Computed values

delta′-Ti2N, +2% (001) biaxial strain by DFT-PBEsol => density of states within about 0.2 eV of the Fermi energy 0.465 states/eV per atom, strain energy 14.01 meV atom⁻¹, average of the two in-plane principal stresses (tension taken as positive) 8.648 GPa
cubic Hg1 Ta3 (space group Pm-3n) by rev-vdW-DF2 => density of states within about 0.2 eV of the Fermi energy 1.577 states/eV per atom
tetragonal Ge2 La1 Pd1 Si1 (space group I4mm), -1% (100) biaxial strain by HISS => density of states within about 0.2 eV of the Fermi energy 0.202 states/eV per atom, strain energy 2.381 meV atom⁻¹, average of the two in-plane principal stresses (tension taken as positive) -2.050 GPa
VB (space group Pnma) by DFT (r2SCAN) => density of states within about 0.2 eV of the Fermi energy 0.261 states/eV per atom, energy relative to the Cmcm phase 8.88 meV atom⁻¹
cubic Co3 Mn4 Ni1 (space group Im-3m) by DFT-PBEsol => density of states within about 0.2 eV of the Fermi energy 0.853 states/eV per atom, spin polarisation of the electronic states near the Fermi level 54.31 %, largest atomic spin magnetic moment 2.964 μB
tetragonal Au1 Mo1 V2 (space group P4/nmm) by DFT (r2SCAN) => density of states within about 0.2 eV of the Fermi energy 0.751 states/eV per atom
SrAs3 (space group C2/m), on the lattice of SrP3 by DFT-PBEsol => density of states within about 0.2 eV of the Fermi energy 0.073 states/eV per atom
Fe2CoPb (space group F-43m) by DFT-PBEsol => density of states within about 0.2 eV of the Fermi energy 0.785 states/eV per atom, mean carrier speed at the Fermi energy 3.121 10⁵ m/s, spin polarisation of the electronic states near the Fermi level -36.05 %, G_Hill 47.90 GPa, VRH Young's modulus 130.8 GPa, elastic modulus C11 191.6 GPa
cubic Ag3 F1 O4 Te1 (space group P-43m) by rSCAN => density of states within about 0.2 eV of the Fermi energy 0.258 states/eV per atom
rhombohedral Ga5 N2 Sb3 (space group R3m) by vdW-DF-cx => density of states within about 0.2 eV of the Fermi energy 0.170 states/eV per atom
hexagonal C1 Ta1 (space group P-62m) by hybrid DFT (HSE06) => density of states within about 0.2 eV of the Fermi energy 0.338 states/eV per atom
tetragonal Ca1 Ge1 Ni4 P2 (space group P4/mmm) by hybrid DFT (HSE06) => density of states within about 0.2 eV of the Fermi energy 0.379 states/eV per atom